DFT results

| formula | symmetry | system | theory | result |
|---|---|---|---|---|
| tetragonal Ba₂Ag | I4/mmm | - | HISS | calculated band-gap energy 0.00 eV |
| cubic Cs₃AuO | Pm-3m | - | DFT-LDA | E_form -0.75 eV/atom |
| orthorhombic Sc₃HfZr₂Ru₆ | Immm | - | PET-OMat-S (machine-learned potential) | volume 16.9 Å3/atom |
| orthorhombic CaMg₂Se₃ | Immm | - | MACE-MPA-0 (machine-learned potential) | B0 56 GPa |
| tetragonal ZrGeO₄ | I4₁md | - | DFT (PBEsol) | mean clamped-ion dielectric constant 5.055; n_avg (long-wavelength limit, mean over directions) 2.248 |
| orthorhombic CaAg₄P₂ | Cmmm | P = 2.5 GPa | hybrid DFT (HSE06) | average DOS within approximately ±0.2 eV of the Fermi level 0.186 states/eV per atom |
| hexagonal MoN | P-62m | - | DFT-LDA | average DOS within approximately ±0.2 eV of the Fermi level 0.842 states/eV per atom |
| monoclinic Sc₂GaN₃ | P2/m | - | DFT (r2SCAN) | volume 10.9 Å3/atom |
| orthorhombic K₄SiGeP₄ | I222 | -1% strain applied along the [001] axis | MGGAC | calculated band-gap energy 1.80 eV |
| Mg2CdSe2Te | Cmc21 | -1% uniaxial strain along [100] | DFT (r2SCAN) | maximum distance from Mg to its first-shell neighbors 2.785 Å; mean ε_trans 0.335 % |
| orthorhombic GaAl₂As₃ | Cmc2₁ | - | DFT (PBEsol) | electron band mass 0.18 m0 |
| Y2Ga2AlN5 | R-3m | on the lattice of Y2Sc2AlN5 | DFT-LDA | calculated minimum direct band gap 1.317 eV |